Calculated properties

RuAl(110) with 9.0 F per nm² on its terrace, etch step *AlF2 + *F → AlF3(g) (the Al is an adatom, and takes F from the terrace), periodic surface cell, 1.00 nm² in area / r2SCAN+rVV10 (remark: other bonds change too; r2SCAN+rVV10's magnetism here may be an artefact) / Al-F distance at the transition state (a bond that the reaction forms) 2.77 Å / Al-F distance at the transition state (a bond that the reaction breaks, shorter of two) 1.73 Å / Al-F distance at the transition state (a bond that the reaction breaks, longer of two) 3.19 Å / Ru-F distance at the transition state (a bond that the reaction breaks) 3.70 Å / lower bound on the transition state's imaginary frequency 40 cm-1